[r²SCAN] K₂Mo₂O₅(SeO₃)₂ (space group Pnma): EFG Vzz (Mo) = -5.20 ×10²¹ V/m², EFG asymmetry parameter η at the Mo site = 0.75, absolute value of eQV_zz/h at the molybdenum nucleus = 2.76 MHz, highest Mo NQR frequency = 0.763 MHz, EFG Vzz (Se) = -35.8 ×10²¹ V/m², EFG asymmetry parameter η at the Se site = 0.21
[r²SCAN] Ni₂GaGe₂ (space group Pmmn): EFG Vzz (Ga) = 4.70 ×10²¹ V/m², EFG asymmetry parameter η at the Ga site = 0.52, absolute value of eQV_zz/h at the gallium nucleus = 19.4 MHz, highest Ga NQR frequency = 10.1 MHz
[r²SCAN] AuAs (space group P42/mmc): EFG Vzz (As) = 12.8 ×10²¹ V/m², EFG asymmetry parameter η at the As site = 0.00, absolute value of eQV_zz/h at the arsenic nucleus = 96.5 MHz, highest As NQR frequency = 48.3 MHz
[r²SCAN] YPd2O4 (space group I41/a): EFG Vzz (Y) = 2.87 ×10²¹ V/m², EFG asymmetry parameter η at the Y site = 0.00, EFG Vzz (O) = -9.99 ×10²¹ V/m², EFG asymmetry parameter η at the O site = 0.51, absolute value of eQV_zz/h at the oxygen nucleus = 6.19 MHz, highest O NQR frequency = 1.77 MHz
[r2SCAN+rVV10] Tl2LaAcS4 (space group P2/m): EFG Vzz (La) = 5.49 ×10²¹ V/m², EFG asymmetry parameter η at the La site = 0.14, absolute value of eQV_zz/h at the lanthanum nucleus = 27.3 MHz, highest La NQR frequency = 5.84 MHz, EFG Vzz (Ac) = 14.9 ×10²¹ V/m², EFG asymmetry parameter η at the Ac site = 0.24
[r2SCAN+rVV10] methylammonium hexafluorosilicate (space group C2/c): EFG Vzz (N) = 2.08 ×10²¹ V/m², EFG asymmetry parameter η at the N site = 0.16, absolute value of eQV_zz/h at the nitrogen nucleus = 1.03 MHz, highest N NQR frequency = 0.811 MHz, EFG Vzz (Si) = 0.60 ×10²¹ V/m², EFG asymmetry parameter η at the Si site = 0.65
[r²SCAN] ScNbMn₄ (space group R3m): EFG Vzz (Sc) = -1.31 ×10²¹ V/m², EFG asymmetry parameter η at the Sc site = 0.00, absolute value of eQV_zz/h at the scandium nucleus = 6.98 MHz, highest Sc NQR frequency = 1.50 MHz, EFG Vzz (Nb) = -2.44 ×10²¹ V/m², EFG asymmetry parameter η at the Nb site = 0.00
[r²SCAN] ScZr2Fe (space group Imm2): EFG Vzz (Sc) = 3.53 ×10²¹ V/m², EFG asymmetry parameter η at the Sc site = 0.19, absolute value of eQV_zz/h at the scandium nucleus = 18.8 MHz, highest Sc NQR frequency = 4.01 MHz, EFG Vzz (Fe) = 2.06 ×10²¹ V/m², EFG asymmetry parameter η at the Fe site = 0.69
[r2SCAN+U] Fe(NH3)2PO4 (space group Pnma): EFG Vzz (Fe) = -1.46 ×10²¹ V/m², EFG asymmetry parameter η at the Fe site = 0.93, EFG Vzz (P) = 0.35 ×10²¹ V/m², EFG asymmetry parameter η at the P site = 0.36
[r2SCAN+U] Ni₃Mo₂O₈(TeO₃) (space group C2/m): EFG Vzz (Te) = -45.7 ×10²¹ V/m², EFG asymmetry parameter η at the Te site = 0.14
[r2SCAN+rVV10] Tl₂AgCuSe₄ (space group I4̄): EFG Vzz (Ag) = -1.22 ×10²¹ V/m², EFG asymmetry parameter η at the Ag site = 0.00, EFG Vzz (Cu) = 0.71 ×10²¹ V/m², EFG asymmetry parameter η at the Cu site = 0.00, absolute value of eQV_zz/h at the copper nucleus = 3.76 MHz, highest Cu NQR frequency = 1.88 MHz
[r²SCAN] La₆CoRuIn₂ (space group Fm3̄m): EFG Vzz (La) = 17.4 ×10²¹ V/m², EFG asymmetry parameter η at the La site = 0.00, absolute value of eQV_zz/h at the lanthanum nucleus = 86.7 MHz, highest La NQR frequency = 18.6 MHz, EFG Vzz (Co) = 0.00 ×10²¹ V/m², EFG Vzz (Ru) = 0.00 ×10²¹ V/m²
[r²SCAN] ScZr₂Au₆ (space group C2/m): EFG Vzz (Sc) = 0.60 ×10²¹ V/m², EFG asymmetry parameter η at the Sc site = 1, absolute value of eQV_zz/h at the scandium nucleus = 3.21 MHz, highest Sc NQR frequency = 0.615 MHz, EFG Vzz (Zr) = 3.34 ×10²¹ V/m², EFG asymmetry parameter η at the Zr site = 0.26
[r²SCAN] Co₂Ni₃Rh₂ (space group C2/m): EFG Vzz (Co) = -2.18 ×10²¹ V/m², EFG asymmetry parameter η at the Co site = 0.49, absolute value of eQV_zz/h at the cobalt nucleus = 22.2 MHz, highest Co NQR frequency = 4.63 MHz, EFG Vzz (Rh) = -0.66 ×10²¹ V/m², EFG asymmetry parameter η at the Rh site = 0.03
[r2SCAN+rVV10] W2MoTe2Se4 (space group P-6m2): EFG Vzz (W) = -19.3 ×10²¹ V/m², EFG asymmetry parameter η at the W site = 0.00, EFG Vzz (Mo) = -3.42 ×10²¹ V/m², EFG asymmetry parameter η at the Mo site = 0.00, absolute value of eQV_zz/h at the molybdenum nucleus = 1.82 MHz, highest Mo NQR frequency = 0.545 MHz
[r²SCAN] Pd9Sn2Te (space group P4/mmm): EFG Vzz (Sn) = -1.08 ×10²¹ V/m², EFG asymmetry parameter η at the Sn site = 0.00, EFG Vzz (Te) = 12.9 ×10²¹ V/m², EFG asymmetry parameter η at the Te site = 0.00